We ran vdW-DF3-opt2 on the (100) face of La3Pd2Si2N3 (I4/mmm) (7.7 Å film) and found that its work function is 3.23 eV.

We ran r2SCAN-L on Y2HfZrZn12 (P-6m2) and found that its density of states within about 0.4 eV of the Fermi level is 0.434 states/eV per atom and its energy of mixing from YZrZn6 and YHfZn6 in the P-6m2 structure is 0.005 meV/atom.

We ran DFT-HSE06 on the (110) face of ScPt5Zn4 (P4/mmm) (6.1 Å film) and found that its work function is 4.40 eV.

We ran PBEsol+DMFT on zirconium substituting for gold in A15 Nb3Au (25% Zr) and found that its largest lasting moment of a d shell in the paramagnet is 0.144 μB and its largest instantaneous moment of a d shell is 1.755 μB.